1. YScInN3 (C2/m), C2/m order with 71% unlike pairs: LDA (VWN) computed band gap Eg 1.04 eV